Calculated properties

ScPdAg (Cmcm), neutral Sc vacancy, 36-atom cell, from the pure elements by r2SCAN => energy of formation 2.6 eV
Nb$_{2}$W$_{3}$Mo$_{2}$ (R-3m), neutral Nb monovacancy, 28-atom cell, from the pure elements by PET-MAD-S 1.6 (machine-learned potential) => energy of formation 3.4 eV
ZrTaC$_{2}$ (P3m1), neutral Zr monovacancy (site 2 of 3), 36-atom cell, from the pure elements by vdW-DF-cx (remark: doubtful: it includes the strain energy of another functional's geometry) => energy of formation 8.1 eV
Ti$_{3}$Ru$_{2}$Au (P4/mmm), neutral Ti-on-Au antisite, 24-atom cell, from the pure elements by MACE-MPA-0 (machine-learned potential) => energy of formation 0.5 eV
triclinic NaYP2S6 (P-1), neutral vacant S site (site 1 of 6), pure-element reservoirs, 40-atom supercell by r2SCAN+rVV10 (remark: doubtful: it includes the strain energy of another functional's geometry) => energy of formation 1.8 eV
Pt$_{5}$TlAs (P4/mmm), neutral Pt-on-As antisite, 28-atom cell, from the pure elements by PBEsol => energy of formation 2.4 eV
RhPt$_{2}$Cu$_{5}$ (I4/mmm), neutral Rh-on-Cu antisite (next to 6 Cu, 4 Pt and 2 Rh), 32-atom cell, from the pure elements by GAM (remark: doubtful: it includes the strain energy of another functional's geometry) => energy of formation 0.3 eV
Cd$_{8}$S$_{4}$SeTe$_{3}$ (P1), neutral S monovacancy (site 1 of 4), 32-atom cell, from the pure elements by PET-OMat-S+D3(BJ) (machine-learned potential) => energy of formation 2.7 eV
CdZn$_{2}$Se$_{3}$, neutral Cd monovacancy in a sheet, 36-atom cell, from the pure elements by r2SCAN+SOC (remark: doubtful: it includes the strain energy of another functional's geometry) => energy of formation 2.6 eV
MoNi$_{9}$Ga$_{2}$ (P4/mmm), neutral Ga monovacancy, 48-atom cell, from the pure elements by r2SCAN => energy of formation 3.0 eV
Tl$_{2}$PbZrS$_{4}$ (C2/c), neutral H interstitial, 32-atom cell, from the pure elements by optB88-vdW (remark: doubtful: it includes the strain energy of another functional's geometry) => energy of formation 1.7 eV
Ga$_{3}$P$_{2}$As (Pmn2$_{1}$), neutral P self-interstitial, 24-atom cell, from the pure elements by HSE06 (remark: doubtful: it includes the strain energy of another functional's geometry) => energy of formation 3.8 eV
NbMoN$_{2}$ (Pmma), neutral N monovacancy (next to 4 Mo and 2 Nb), 32-atom cell, from the pure elements by r2SCAN+SOC => energy of formation 2.4 eV
Mg4Pt5Sn6 (Cm), neutral Mg vacancy (site 4 of 4), 45-atom cell, from the pure elements by PET-MAD-S 1.6 (machine-learned potential) => energy of formation 2.4 eV
In$_{2}$GaPSb$_{2}$ (P3m1), neutral P-on-In antisite (next to 3 P and 1 Sb), 24-atom cell, from the pure elements by mBEEF (remark: doubtful: it includes the strain energy of another functional's geometry) => energy of formation 2.8 eV
TaW$_{2}$SnS$_{8}$ (Imm2), neutral F interstitial, 24-atom cell, from the pure elements by r2SCAN+rVV10+SOC (remark: doubtful: it includes the strain energy of another functional's geometry) => energy of formation -1.9 eV
BaSr (P6$_{3}$/mmc), neutral N interstitial, 36-atom cell, Ba-rich by r2SCAN+SOC (remark: doubtful: it includes the strain energy of another functional's geometry) => energy of formation -1.5 eV
Cr2GaC (R-3m), neutral Ga-on-Cr antisite, 28-atom cell, from the pure elements by MACE-MPA-0 (machine-learned potential) => energy of formation 2.2 eV
Ge3Si2 (Imm2), neutral Ge interstitial, 30-atom cell, Ge-rich by r2SCAN (remark: doubtful) => energy of formation 4.6 eV
Hf4CN3 (C2/m), neutral C vacancy, 48-atom cell, from the pure elements by PET-OMAD-S (machine-learned potential) => energy of formation 2.2 eV
SrAuSi (P3m1), neutral Si monovacancy, 54-atom cell, from the pure elements by HSE06 (remark: doubtful: it includes the strain energy of another functional's geometry) => energy of formation 0.8 eV
Pt$_{5}$CuP (P4/mmm), neutral Pt monovacancy (12-fold site), 28-atom cell, from the pure elements by HSE06 (remark: doubtful: it includes the strain energy of another functional's geometry) => energy of formation 1.4 eV
Mg$_{6}$ZnIn$_{2}$ (P-62m), neutral Mg monovacancy (12-fold site), 27-atom cell, from the pure elements by PBEsol => energy of formation 0.9 eV
CdZn5S4Se2 (Pm), neutral Zn vacancy (site 3 of 5), 24-atom cell, from the pure elements by LDA (remark: doubtful: it includes the strain energy of another functional's geometry) => energy of formation 3.8 eV